r2SCAN+rVV10 gives PdBa₃P [P2₁/c] a dNN(Pd–Pd) of 2.96 Å, a Ba–Pd nearest-neighbor distance of 3.12 Å and a Ba–P nearest-neighbor distance of 3.20 Å. r2SCAN+rVV10 gives C8H22I6N2Pb [P21/c] a N–H nearest-neighbor distance of 1.03 Å, a H–C nearest-neighbor distance of 1.09 Å, a C–I nearest-neighbor distance of 2.17 Å, a H–I nearest-neighbor distance of 2.55 Å and a Pb–I nearest-neighbor distance of 3.19 Å. DFT-r2SCAN gives CaYRhGe2 [C2/m] a Rh–Ge nearest-neighbor distance of 2.47 Å, an Y–Ge nearest-neighbor distance of 2.94 Å and a Ca–Ge nearest-neighbor distance of 2.97 Å. r2SCAN+U gives SrLaMn2O6 [I-42m] a Mn–O nearest-neighbor distance of 1.94 Å, a La–O nearest-neighbor distance of 2.53 Å and a Sr–O nearest-neighbor distance of 2.59 Å. DFT-r2SCAN predicts that Sc2H [Pna21] has a Sc–H nearest-neighbor distance of 2.01 Å. DFT-r2SCAN gives ReBa₂RbO₆ [P2₁/c] a Re–O nearest-neighbor distance of 1.88 Å, a Ba–O nearest-neighbor distance of 2.62 Å and a Rb–O nearest-neighbor distance of 2.71 Å. DFT-r2SCAN predicts that LaPd2Cu3 [Cmmm] has a dNN(Cu–Cu) of 2.44 Å, a Pd–Cu nearest-neighbor distance of 2.60 Å and a La–Cu nearest-neighbor distance of 3.06 Å. r2SCAN+U predicts that NpSr₃O₆ [R-3] has a Np–O nearest-neighbor distance of 2.08 Å and a Sr–O nearest-neighbor distance of 2.46 Å. r2SCAN+U+rVV10 predicts that Cr₂TlCl₆ [P2₁/m] has a Cr–Cl nearest-neighbor distance of 2.37 Å and a Tl–Cl nearest-neighbor distance of 3.05 Å. DFT-r2SCAN gives Ba2ZrTiN4 [P4mm] a Ti–N nearest-neighbor distance of 1.81 Å, a Zr–N nearest-neighbor distance of 2.00 Å and a Ba–N nearest-neighbor distance of 2.80 Å. DFT-r2SCAN gives SnIn₃Pd₁₂ [P4/mmm] a Pd–In nearest-neighbor distance of 2.82 Å, a dNN(Pd–Pd) of 2.82 Å and a Pd–Sn nearest-neighbor distance of 2.82 Å. DFT-r2SCAN predicts that Ni₄TaP₂ [P4₂/mnm] has a Ni–P nearest-neighbor distance of 2.18 Å and a Ta–P nearest-neighbor distance of 2.67 Å. DFT-r2SCAN gives ZnAuMg₂Ba [I4mm] an Au–Zn nearest-neighbor distance of 2.76 Å, a Mg–Au nearest-neighbor distance of 2.81 Å and a Ba–Zn nearest-neighbor distance of 3.50 Å. DFT-r2SCAN gives Cu₂C₃N₃H₃I₂ [Cmc2₁] a C–H nearest-neighbor distance of 1.08 Å, a C–N nearest-neighbor distance of 1.32 Å, a Cu–N nearest-neighbor distance of 2.00 Å and a Cu–I nearest-neighbor distance of 2.60 Å. DFT-r2SCAN predicts that Li4CuWO6 [C2] has a W–O nearest-neighbor distance of 1.90 Å, a Cu–O nearest-neighbor distance of 1.95 Å and a Li–O nearest-neighbor distance of 2.03 Å. DFT-r2SCAN gives Rh₂Mg₂SrB [P4/mmm] a Rh–B nearest-neighbor distance of 2.11 Å, a Mg–Rh nearest-neighbor distance of 2.61 Å and a Sr–B nearest-neighbor distance of 3.15 Å.